Simulation summary

- hafnium titanium oxide (HfTi3O8) [Cmmm], -1.5% biaxial strain in the (100) plane: PBE+U mean electron mass 0.84 m_e
- potassium tantalum oxide (K3TaO8) [I-42m]: LDA mean electron mass 1.47 m_e
- LiInBr4 [Cmmm]: LDA mean electron mass 0.27 m_e
- HfSi7C8 [P3m1]: PBEsol mean electron mass 1.13 m_e